Au at the Σ13 (431)[1̄11] STGB in bcc Mo, one solute per 1.01 nm² of boundary area by r2SCAN meta-GGA (remark: not checked against measurements) -> free surface segregation energy E_seg (bulk Mo substitutional reference, most stable site on either fracture surface, exothermic negative) -2.17 eV
Rh at the Mo(001)/TiN(001) coincidence interface, area per solute 0.79 nm², supercell with 8:9 surface cells, rotation angle 45°, in-plane strains in TiN of -0.7% and -0.7% by r2SCAN meta-GGA (remark: not checked against measurements; an idealized interface, with no sites tried inside the TiN) -> E_seg^FS, solute from a bulk substitutional site in Mo to the Mo fracture surface (negative = binding) -1.59 eV
gold segregated at the Mo(110)∥Ru(0001) coincidence interface, A = 1.05 nm² per solute, coincidence lattice of 15:16 surface meshes, azimuthal rotation 24.7°, Ru strained by 3% and 0.9% by r2SCAN meta-GGA (remark: not checked against measurements; an idealized interface, with no sites tried inside the Ru) -> surface segregation energy of the solute at the Ru fracture surface relative to a substitutional site in bulk Mo (negative = favorable) -1.40 eV